[MACE-MPA-0 (machine-learned potential)] Zn2STe [R3m]: volume per atom = 25 Å^3/atom
[LDA] orthorhombic O6SnSr2Ti [Amm2, no. 38]: volume per atom = 12 Å^3/atom